Compound & Case & Functional & Remark & Result \\
\hline
Al adatom on Li-terminated L12 Al3Li(100) & top atoms shifted to the lowest form found in the cut's own cell & r²SCAN & not checked against measurements; its lowest form is Al on Li's site plus Li adatom; may not be converged with the cell's size; this form of the face wouldn't be stable in equilibrium & Vineyard prefactor 280 THz; absolute value of the transition-state imaginary frequency 2.2 THz \\
Rh adatom on Rh-terminated Pnma Rh2Si(100) & ideal cut, lowest-energy termination & r²SCAN & not checked against measurements & effective attempt frequency ν* (Vineyard) for migration along [010] 5.4 THz; abs(ν‡), imaginary mode at the transition state, along [010] 1.4 THz \\
Zr adatom on the mixed Al–Zr termination of L1_2-type Al3Zr(111) & ideal cut & r²SCAN & not checked against measurements; its lowest form is Zr on Al's site plus Al adatom; uses lower magnetic states in which it wasn't relaxed & Vineyard prefactor 13 THz; absolute value of the transition-state imaginary frequency 0.5 THz \\
surface Ni vacancy on Al/Ni-terminated NiAl(110) (CsCl structure) & ideal cut & r²SCAN & not checked against measurements & effective attempt frequency ν* (Vineyard) for migration along [001] 75 THz; abs(ν‡), imaginary mode at the transition state, along [001] 4.3 THz \\
Al adatom on Al-terminated fluorite AuAl2(111) & ideal cut, lowest-energy termination & r²SCAN & not checked against measurements; this ideal face wouldn't be stable in equilibrium & Vineyard prefactor 7.9 THz; absolute value of the transition-state imaginary frequency 2.3 THz \\
the Ir adatom on fcc Ir(111) & ideal cut & r²SCAN & not checked against measurements; uses lower magnetic states in which it wasn't relaxed & Vineyard prefactor 2.9 THz; absolute value of the transition-state imaginary frequency 2.0 THz \\
Y adatom on Al/Y-terminated D019 Al3Y(10-10) & ideal cut, lowest-energy termination & r²SCAN & not checked against measurements; uses lower magnetic states in which it wasn't relaxed & effective attempt frequency ν* (Vineyard) for migration along [001] 16 THz; abs(ν‡), imaginary mode at the transition state, along [001] 1.8 THz \\
aluminum adatom on the aluminum-terminated (101) face of D0_22-type Al3Ta & ideal cut, lowest-energy termination & r²SCAN & not checked against measurements; this ideal face wouldn't be stable in equilibrium & effective attempt frequency ν* (Vineyard) for migration along [010] 17 THz; abs(ν‡), imaginary mode at the transition state, along [010] 0.8 THz \\
Ru adatom on CsCl-structured RuSi(210) with Si termination & ideal cut, lowest-energy termination & r²SCAN & not checked against measurements; a lower path may exist; uses lower magnetic states in which it wasn't relaxed; this ideal face wouldn't be stable in equilibrium & Vineyard attempt frequency across [001] 92 THz; absolute value of the imaginary vibrational frequency at the transition state, across [001] 2.7 THz \\
Al adatom on Al-terminated D513 Ni2Al3(10-10) & ideal cut, lowest-energy termination & r²SCAN & not checked against measurements & effective attempt frequency ν* (Vineyard) for migration along [010] 6.4 THz; abs(ν‡), imaginary mode at the transition state, along [010] 2.7 THz \\